Calculated properties

WCr2, (001) film, about 13 Å thick, with Mn for the outermost Cr / PBEsol / mean distance to the closest neighbouring atom: 2.462 Å / height difference Δz between the highest and lowest atoms: 11.39 Å / nearest-neighbour separation between a substitutional atom and the host film: 2.420 Å
La1 Mg2 Sn2 Zn2, (11-20)-oriented slab, thickness ≈ 9 Å, indices referred to the ordered cell, Cd substituted for the outermost Mg / PBEsol / mean distance to the closest neighbouring atom: 2.860 Å / height difference Δz between the highest and lowest atoms: 7.851 Å / nearest-neighbour separation between a substitutional atom and the host film: 2.786 Å
B1 Ga2 P3(11-20) (P3m1), 5.4 Å thin film / HSE06 / mean distance to the closest neighbouring atom: 2.139 Å / extent of the slab's atomic coordinates along the surface normal: 4.342 Å / shortest interatomic distance: 1.914 Å
Ba2 Cl6 Sr1(110) (Immm), 8.2 Å thin film / HSE06 / mean distance to the closest neighbouring atom: 3.058 Å / extent of the slab's atomic coordinates along the surface normal: 6.334 Å / shortest interatomic distance: 2.979 Å
Hg1 S3 Zn2(110) (P2_1), 3.8 Å thin film / HSE06 / mean distance to the closest neighbouring atom: 2.290 Å / extent of the slab's atomic coordinates along the surface normal: 3.127 Å / shortest interatomic distance: 2.255 Å
Nb4Mo3Cr (P4/mmm), (110) surface, 4.5 Å film / PBEsol / mean distance to the closest neighbouring atom: 2.558 Å / extent of the slab's atomic coordinates along the surface normal: 2.155 Å / shortest interatomic distance: 2.468 Å
Zr5MnSb2 (I4/mcm), (101) surface, 12.2 Å film / PBEsol / mean distance to the closest neighbouring atom: 2.692 Å / extent of the slab's atomic coordinates along the surface normal: 10.87 Å / shortest interatomic distance: 2.208 Å
As1 Ge1 Ni1 Zr1(100) (P4/nmm), 7.4 Å thin film / r²SCAN / mean distance to the closest neighbouring atom: 2.472 Å / extent of the slab's atomic coordinates along the surface normal: 6.156 Å / shortest interatomic distance: 2.257 Å
YBiSe (P4/nmm), (100) surface, 4.2 Å film / r²SCAN / mean distance to the closest neighbouring atom: 2.869 Å / extent of the slab's atomic coordinates along the surface normal: 3.193 Å / shortest interatomic distance: 2.769 Å
Fe1 Ge1 Mn2, (110)-oriented slab, thickness of about 8 Å, with substitution of the outermost Mn by Re / PBEsol (remark: doubtful) / mean distance to the closest neighbouring atom: 2.412 Å / height difference Δz between the highest and lowest atoms: 7.175 Å / nearest-neighbour separation between a substitutional atom and the host film: 2.391 Å
Bi2 Hf1 P2 Ti3(11-20) (P3m1), 7.3 Å thin film / r²SCAN / mean distance to the closest neighbouring atom: 2.507 Å / extent of the slab's atomic coordinates along the surface normal: 6.309 Å / shortest interatomic distance: 2.361 Å
Y5Sn3 (I4/mcm), (101) surface, 10.8 Å film / r²SCAN / mean distance to the closest neighbouring atom: 3.094 Å / extent of the slab's atomic coordinates along the surface normal: 9.481 Å / shortest interatomic distance: 3.000 Å